Calculated properties

La2GeI2 (R-3m), P substituting for Ge, 1 in 7
functional: DD-RSH-CAM
maximum spin magnetic moment on a single atom: 0.037 Bohr magnetons

Ge₂Bi₂Se₅ (Cm, monoclinic), (010) face, 11.5 Å film
functional: optB86b-vdW
CBM depth below vacuum: 3.97 eV

Sr2Pt4Zn3In (P-4m2), Ga substituting for In, 1 in 4
functional: PET-OMAD-S (machine-learned potential)
ΔE_sub: -0.47 eV

NbCo₂ (Fd3̄m, cubic), Cr_Nb, 1 in 8
functional: PBEsol+SOC
electronic DOS in a window of about ±0.4 eV centered on the Fermi energy: 1.476 states/eV per atom
maximum spin magnetic moment on a single atom: 2.326 Bohr magnetons
largest magnitude of the atomic orbital moment μL: 0.017 Bohr magnetons

BaCo₂Ge₂ (I4/mmm, tetragonal)
functional: DFT (PBEsol)
electronic DOS in a window of about ±0.2 eV centered on the Fermi energy: 0.391 states/eV per atom

Bi₂Pd (Pa3̄, cubic), neutral Pd_Bi, 24-atom cell, Bi-rich
functional: r2SCAN meta-GGA
defect formation energy: 1.50 eV

CaZn₂TeO₆ (R3, rhombohedral)
functional: TPSSh
calculated maximum gap around the Fermi energy: 3.197 eV
calculated E_LUMO − E_HOMO: 3.197 eV

CaPd7 (Fm-3m), neutral Pd vacancy (next to 2 Ca and 10 Pd), 32-atom cell, Pd-rich
functional: optB86b-vdW
remark: doubtful: it includes the strain energy of another functional's geometry
defect formation energy: 1.21 eV

TiAg4 (I4/m), (100) surface, 9.6 Å film
functional: DFT (PBEsol)
work function φ: 4.50 eV

W4Ge3Si5 (Amm2), Bi substituting for Si (next to 3 Ge, 2 Si and 5 W), 1 in 15
functional: DFT-LDA
electronic DOS in a window of about ±0.4 eV centered on the Fermi energy: 0.200 states/eV per atom

Ag₃SnSe₄ (I4̄2m, tetragonal)
functional: r2SCAN meta-GGA
electronic DOS in a window of about ±0.4 eV centered on the Fermi energy: 0.540 states/eV per atom

W₃SeS₅ (Cm, monoclinic)
functional: MACE-MPA-0+D3(BJ) (machine-learned potential)
G_VRH: 45.00 GPa
E_VRH: 110.0 GPa
energy of mixing ΔE_mix (reference states: WS₂ and WSe₂, both in space group R3m): 7.926 meV/atom
ν (Hill average): 0.222

Mn2SCl2 (C2/m), Fe substituting for Mn, 1 in 12
functional: rVV10
remark: doubtful
calculated maximum gap around the Fermi energy: 0.431 eV

Y₂NiF₈ (C2/m, monoclinic), (110) face, 16.5 Å film
functional: DFT (PBEsol)
CBM depth below vacuum: 3.78 eV

Ag2Cu2Al (P3m1), neutral Al-on-Cu antisite (site 2 of 4), 40-atom cell, from the pure elements
functional: HSE06 hybrid DFT
remark: doubtful: it includes the strain energy of another functional's geometry
defect formation energy: -0.19 eV

Al₅N₄As (Cm, monoclinic)
functional: HSE06 hybrid DFT
electronic DOS in a window of about ±0.4 eV centered on the Fermi energy: 0.083 states/eV per atom